DFT results

TiSi3C4 (space group P-4m2) by GFN1-xTB (tight binding) => lowest q = 0 optical phonon frequency ν_opt (minus sign if imaginary) 152.1 cm^-1
WReS2Se2 (space group P-6m2), biaxially strained by +2.25% in the (0001) plane, cell otherwise fixed by optB88-vdW => density of states within about 0.2 eV of the Fermi energy 0.649 states/eV per atom, E_strained − E_unstrained 11.23 meV/atom, mean in-plane normal stress in the tension-positive convention 3.242 GPa
Ta4NbN5 (space group P-6m2) by DFT-PBEsol => atomic volume 10.7 Å3/atom
MoReTe4 (space group P-6m2) by r2SCAN+rVV10 => density of states within about 0.2 eV of the Fermi energy 0.332 states/eV per atom, spin polarisation near the Fermi level 74.51 %, largest atomic spin magnetic moment 1.022 Bohr magnetons
GaAlAs2 (space group P3m1) by DFT-PBEsol => atomic volume 22.8 Å3/atom
BiSbSe3, sheet, +1% biaxial strain in its plane by DFT-r2SCAN (remark: doubtful) => conduction band minimum below the vacuum level 5.09 eV
Pd2NiGa (space group Pmm2) by DFT-PBEsol => enthalpy of formation -0.32 eV atom⁻¹
InGa3P2As2 (space group Pmm2) by GLLB-SC => reciprocal of the direction-averaged inverse hole effective mass 0.167 m₀